Formula & Space group & Case & experiment & Functional & Remark & Result \\
\hline
wurtzite indium mononitride & - & for T = 300 K & thermal conductivity 1.2 W/(cm K) & DFT-r2SCAN & - & lattice contribution to the thermal conductivity 120 W/mK; κ$_{lat}$ without phonon-isotope scattering 120 W/mK; lattice contribution to the thermal conductivity with 100 nm grains 37 W/mK; thermal diffusivity α (lattice only) 56 mm²/s; C$_{V}$/V 2.07 MJ/(m³ K); C$_{v}$-weighted anharmonic phonon linewidth as % of frequency 0.22 \\
hexagonal AuZn$_{15}$ & P$\bar{6}$m2, no. 187 & 197Au Mössbauer effect & - & DFT-r2SCAN & - & Au quadrupole splitting 0.34 mm/s; electric field gradient V$_{zz}$ at Au 3.25 ×10²¹ V/m²; Au quadrupolar asymmetry parameter η$_{Q}$ 0.00 \\
Zn(0001)/RuB$_{2}$(210) (ruthenium diboride type) interface & - & - & - & r²SCAN+rVV10 & - & work of adhesion (limited to the metal's work of cohesion) 1.57 J m-2 \\
monoclinic BaAu$_{2}$In$_{5}$ & C2/m, no. 12 & - & - & DFT-r2SCAN & - & unsigned quadrupole coupling constant (QCC) of Au 76.3 MHz; highest Au NQR frequency 42.0 MHz \\
tetragonal LiGeBO$_{4}$ & I$\bar{4}$, no. 82 & Al incorporated on the Ge sublattice, under the most favorable growth conditions for the defect & - & r²SCAN with HSE06 band edges & further charges may be stable & formation energy ΔE$_{f}$ with the Fermi level at the center of the bandgap 0.57 eV \\
trigonal MgZn$_{2}$N$_{2}$ & P$\bar{3}$m1, no. 164 & Fe incorporated on the Mg sublattice, equilibrated with the crystal's decomposition phases & - & r²SCAN with HSE06 band edges & further charges may be stable & defect formation energy of the +1 charge state for E$_{F}$ at the valence band edge 0.20 eV \\
orthorhombic NbO$_{2}$I & Pnma, no. 62 & CB electrons & - & r²SCAN + SOC & The undoped crystal's own electrons and holes change the coefficient by 10 μV/K or more up to 10¹⁸ per cm³ at 900 K, and the second set's often at heavier doping and lower temperature too. Those values hang on the gap, and on giving electrons and holes the same relaxation time. r2SCAN usually makes a gap too narrow. HSE06 gives these bands a gap of 1.67 eV & peak relaxation-time-normalized power factor at 300 K 14 ×10¹⁰ W/(m K² s); peak relaxation-time-normalized power factor at 600 K 35 ×10¹⁰ W/(m K² s); peak relaxation-time-normalized power factor at 900 K 55 ×10¹⁰ W/(m K² s) \\
GaSe on PbBi2Te4 & - & - & - & r²SCAN+rVV10 & - & interface dipole barrier -0.029 eV \\